crystal	case	method	remark	result
α-cristobalite SiO2(101) with 4.9 single silanols per nm²	C atom (in a molecule with no bond to the surface; bonded to 2 H and 2 C; one of 2 alike) of intact adsorbed BuOH, coverage 0.61 per nm²	HSE06 ΔSCF on r2SCAN+rVV10 geometries	not checked against measurements	core-level C 1s binding-energy shift (relative to C bonded to 2 H and 2 C in gaseous BuOH, 1.52 and 1.52 Å from its heavy neighbours) -0.13 eV
clean (0001)-oriented α-Al2O3 surface	C atom (bonded to 2 H, C and Al, and to Al of the surface) of intact adsorbed AlEt3, areal coverage of 0.73 per square nanometer	r2SCAN ΔSCF on r2SCAN+rVV10 geometries	not checked against measurements; at best metastable, as a reacted form is lower	C 1s chemical shift referenced to C attached to 2 H, C and Al in triethylaluminum (TEA) vapor -0.23 eV; initial-state part of the C 1s shift (relative to C bonded to 2 H, C and Al in gaseous AlEt3) 0.81 eV; final-state (screening) part of the C 1s shift (relative to C bonded to 2 H, C and Al in gaseous AlEt3) -1.04 eV
Si(100)-(2×1), with one H on each dimer atom	C atom (in C5H13O2Si; bonded to 3 H and C) of the adsorbed product of the step Si-H* + Si(nPr)(OMe)3 → Si-Si(nPr)(OMe)2* + MeOH, coverage 0.85 per nm²	HSE06 ΔSCF on r2SCAN+rVV10 geometries	not checked against measurements; the product may have lower forms	core-level C 1s binding-energy shift (relative to C bonded to 3 H and C in gaseous Si(nPr)(OMe)3) -0.82 eV
bare Si0.5Ge0.5(100), with buckled dimers (p(2×2))	C atom (in C3H9Si; bonded to 3 H and Si; one of 3 alike) of reacted SiMe3Cl (split into C3H9Si (on Ge) and Cl (on Si)), coverage 0.82 per nm²	PBEsol ΔSCF on r2SCAN+rVV10 geometries	not checked against measurements; one random arrangement of the alloy; other products may be lower	C 1s XPS chemical shift vs. C bonded to 3 H and one Si in gas-phase TMCS -1.25 eV
bare non-crystalline InGaZnO4	C atom (bonded to 3 H and C; 0.7 Å above the adsorbate-free surface's top heavy atom) of intact adsorbed AlEt3, areal coverage of 0.86 per square nanometer	PBEsol ΔSCF on r2SCAN+rVV10 geometries	not checked against measurements; one small patch, and a learned potential made the glass; at best metastable, as a reacted form is lower	C 1s core-level shift (CLS) referenced to the C atom with 3 H and one C as neighbors in an isolated triethylaluminum (TEA) molecule 0.50 eV
SiO2 on the {0001} faces of 4H-SiC	C atom (bonded to 1 H at 1.11 Å and 3 Si at 1.90 to 1.91 Å; bonded to the added H; 3.6 Å into the 4H-SiC from the interface at the Si face (0001) of 4H-SiC) at interstitial H (charge +1; 4.5 Å into the 4H-SiC from the interface at the Si face (0001) of 4H-SiC) in a stack	r2SCAN ΔSCF on HSE06 geometries	atoms' shifts narrowly missed their lab check; one small model of the interface	C 1s binding energy shift with respect to the same atom without the defect 1.18 eV
bare Pt(111)	C atom (in C5MoO5; bonded to O and Mo; one of 2 alike) of the adsorbed product of the step Mo(CO)6 → Mo(CO)5* + CO*, coverage 0.94 per nm²	RPBE ΔSCF on r2SCAN+rVV10 geometries	not checked against measurements; the program warned about the relaxation's electronic state; the product may have lower forms	C 1s core-level shift (work function of the adsorbate-free surface added) with respect to C bound to O and Mo in gaseous molybdenum hexacarbonyl -2.03 eV
bare Mo(110)	C atom (in C4H4S; bonded to H and 2 C, and to Mo of the surface; C-C 1.43 Å, C-surface Mo 2.59 Å) of reacted thiophene (rearranged), coverage 0.89 per nm²	r2SCAN ΔSCF on r2SCAN+rVV10 geometries	not checked against measurements; other products may be lower	core-level C 1s binding-energy shift (relative to C bonded to H and 2 C in gaseous thiophene, after adding the adsorbate-free surface's work function) -1.26 eV; initial-state part of the C 1s shift (relative to C bonded to H and 2 C in gaseous thiophene, after adding the adsorbate-free surface's work function) 1.82 eV; final-state (screening) part of the C 1s shift (relative to C bonded to H and 2 C in gaseous thiophene, after adding the adsorbate-free surface's work function) -3.08 eV